DFT results

ReAsTeO7 (Pc)
functional: r2SCAN+rVV10
atomic volume: 15.9 Å³/atom

Ag2BeSiTe4 (I-4)
functional: DFT-r2SCAN
K0: 50 GPa

Ti2IrPd2 (110) surface (I4/mmm)
functional: DFT-r2SCAN
surface energy per unit area: 1.55 J m⁻²

YCu3I6 (P-31c)
functional: DFT-r2SCAN
formation energy per atom: -0.75 eV/atom